## Rh3ScY2 [P4/mmm]
WC results
density of states N(E) averaged over approximately EF ± 0.2 eV: 0.465 states/eV per atom

## CHf3 [Immm]
MS1 results
density of states N(E) averaged over approximately EF ± 0.2 eV: 0.795 states/eV per atom
average Fermi velocity: 3.093 10⁵ m/s

## Cu3Ru5 [P-6m2]
DFT-HSE06 results
density of states N(E) averaged over approximately EF ± 0.2 eV: 0.540 states/eV per atom

## HfSSe5Ti2 [P3m1]
DFT-PBEsol results
density of states N(E) averaged over approximately EF ± 0.2 eV: 0.231 states/eV per atom

## BaFe2O6Sr [Fm-3m]
WC results
density of states N(E) averaged over approximately EF ± 0.2 eV: 0.225 states/eV per atom
spin polarization near the Fermi level: -28.43 %
maximum atom-resolved spin moment: 2.779 μB

## LaNi2Sn [R-3m]
HSE12s+SOC results
density of states N(E) averaged over approximately EF ± 0.2 eV: 0.713 states/eV per atom
average Fermi velocity: 4.078 10⁵ m/s

## Au6GaHf [P4/mmm]
DFT-HSE06 results
density of states N(E) averaged over approximately EF ± 0.2 eV: 0.284 states/eV per atom

## rock-salt ZrC [Fm-3m], +2% uniaxial strain along [111], other dimensions held
SG4 results
density of states N(E) averaged over approximately EF ± 0.2 eV: 0.155 states/eV per atom
average Fermi velocity: 5.354 10⁵ m/s
total energy per atom referenced to zero strain: 6.808 meV per atom
tension-positive uniaxial stress: 8.700 GPa